Calculated properties

| formula | symmetry | theory | formation energy from the elements [eV atom⁻¹] |
|---|---|---|---|
| cubic Ti2RuZn | Fm-3m | r2SCAN meta-GGA | -0.43 |
| LiCaGe2 | Pnma | DFT (PBE) | -0.52 |